DFT results

1. Al2As4In3Sb (R3m, no. 160): MN15 computed lowest direct band-gap energy E_dir 1.859 eV
2. C4H9PO4Se (Pc, no. 7), at a pressure of 4 GPa: evGW@r2SCAN computed lowest direct band-gap energy E_dir 7.410 eV
3. RbGaHf2O6 (P4/mmm), +3% biaxial strain in the (110) plane: HSE06@PBE computed lowest direct band-gap energy E_dir 3.444 eV
4. BrFGe (C2/m, no. 12): DD-PBE0 computed lowest direct band-gap energy E_dir 4.316 eV